DFT results

MgAlSiP3 in Cc, temperature: 300 by r2SCAN meta-GGA → c-axis lattice thermal conductivity at 300 K from the Boltzmann transport equation with r2SCAN 28.57 W m-1 K-1
MgCd5As4 in Pmmn by Boltzmann equation in r2SCAN+rVV10 (remark: without scattering by electrons) → ratio of κ$_{L}$ in the most conductive direction to that in the least conductive at 300 K (Boltzmann transport, r²SCAN) 1.29, smallest principal value of the lattice thermal conductivity tensor at 300 K from the Boltzmann transport equation with r²SCAN 0.46 W m-1 K-1, average lattice thermal conductivity at 300 K from the Boltzmann transport equation with r2SCAN 0.55 W m-1 K-1